Simulation summary

When the 4-cation-layer α-Al2O3(10-10) slab (corundum, R-3c) in vacuum (indexed on a 4.8 × 4.8 × 13.0 Å cell, bare) is calculated with r2SCAN+rVV10 (remark: not checked against measurements; the film left that phase as it relaxed, and what it became depends on the search), the excess stress per face along the cell's 4.75 Å edge (positive if tensile) is 1.15 N/m, the excess stress per face perpendicular to the cell's 4.75 Å edge (positive if tensile) is 7.82 N/m and the magnitude of the shear excess stress per face along the cell's 4.75 Å edge is 0.00 N/m.